{"compound": "O vacancy in the near-interface region of amorphous SiO₂ on a single MoS₂ layer", "system": "interface 1, 1.8 Å into a-SiO₂, site CN = 2 (Si), εF at VBM of ML-MoS₂, μ set by the O₂ molecule", "method": "HSE06+D3(BJ)", "remark": "one site in one model; not checked against measurements", "defect formation energy in charge state 0 [eV]": 5.73}
{"compound": "low-density amorphous InGaZnO₄ (mass density 5.24 g/cm³) containing an O_i defect", "system": "at a site where it rests at charge 0 as a peroxide ion, with O bonded to Zn at 2.11 Å, In at 2.21 Å, and O bonded to Ga at 1.90 Å, In at 2.25 Å, Fermi level at the conduction band minimum, against ½O2", "method": "DFT-r2SCAN", "remark": "a learned potential made the glass; not checked against measurements, and a related check on crystals missed; one site in one model", "formation energy in charge state 0 [eV]": 0.74, "formation energy in charge state -2 [eV]": -0.95}
{"compound": "cyclo[C(CH3)(SiH2)CHCHCHCH] adsorbed on Sc/Si-terminated ScSi(010) (axes c < a < b)", "method": "optB88-vdW//rev-vdW-DF2", "remark": "the same calculation in rev-vdW-DF2 missed its lab check; the program warned about an electronic state", "E_f [CH₄(g)/SiH₄(g)/H₂(g) reference] [eV]": 4.64}
{"compound": "CH₂CHCC adsorbed on the Mo (110) facet", "method": "optB88-vdW//rev-vdW-DF2", "remark": "the same calculation in rev-vdW-DF2 missed its lab check", "ΔEf [CH₄(g)/H₂(g) reference] [eV]": 2.84}
{"compound": "Rh(CO)₃ adsorbed on CO-precovered Rh(111) with 4.0 CO per nm²", "system": "A = 1.01 nm²", "method": "RPBE//rev-vdW-DF2", "remark": "the same calculation in rev-vdW-DF2 missed its lab check on clean surfaces", "formation energy taking Rh(s), CH₄(g), H₂O(g) and H₂(g) as the reference states [eV]": 5.04, "weakening of adsorption relative to the clean surface (positive if weaker) [eV]": 0.34}
{"compound": "Ir(CH₃C(O)CC(CH₃)O) adsorbate on the Ir(111) slab", "method": "RPBE//rev-vdW-DF2", "remark": "the same calculation in rev-vdW-DF2 missed its lab check", "formation energy taking Ir(s), CH₄(g), H₂O(g) and H₂(g) as the reference states [eV]": 8.08}
{"compound": "a-Ga₂O₃:O_i", "system": "site relaxing to a peroxide at q = 0, d(O–Ga) = 1.95, 2.01 Å on the first O and 2.02, 2.13 Å on the second, EF = E_CBM, μ_O = ½E(O₂)", "method": "DFT-HSE06", "remark": "a learned potential made the glass; not checked against measurements, and a related check on crystals missed; one site in one model", "formation energy in charge state 0 [eV]": 1.28, "formation energy in charge state -2 [eV]": -1.69}
{"compound": "SiHF adsorbed on Ni-terminated δ-Ni₂Si(100) (axes b < a < c)", "method": "RPBE//rev-vdW-DF2", "remark": "the same calculation in rev-vdW-DF2 missed its lab check", "E_f [HF(g)/SiH₄(g)/H₂(g) reference] [eV]": -1.81}
{"compound": "adsorbed SiFN(CH₃)₂ on silicon-terminated MoSi₂(101̄1) (hexagonal polymorph)", "method": "optB88-vdW//rev-vdW-DF2", "remark": "the same calculation in rev-vdW-DF2 missed its lab check", "ΔEf (references: CH₄(g), NH₃(g), SiH₄(g), HF(g), H₂(g)) [eV]": -1.17}
{"compound": "N atom adsorbed on the Si-terminated NbSi₂(101̄2) surface", "method": "rev-vdW-DF2", "remark": "this method missed its lab check; the surface itself rearranges", "ΔEf [NH₃(g)/H₂(g) reference] [eV]": -0.40}
{"compound": "cyclo[CH2CHCHCHCHCH] adsorbed on Si-terminated TiSi(210) (axes b < c < a)", "method": "optB88-vdW//rev-vdW-DF2", "remark": "the same calculation in rev-vdW-DF2 missed its lab check", "ΔEf [CH₄(g)/H₂(g) reference] [eV]": 5.93}
{"compound": "SiHOCH₃ adsorbate on TaSi₂(101̄2), Si-terminated", "method": "r2SCAN+rVV10//rev-vdW-DF2", "remark": "the same calculation in rev-vdW-DF2 missed its lab check; the surface itself rearranges", "formation energy relative to CH₄(g), H₂O(g), SiH₄(g) and H₂(g) [eV]": -0.54}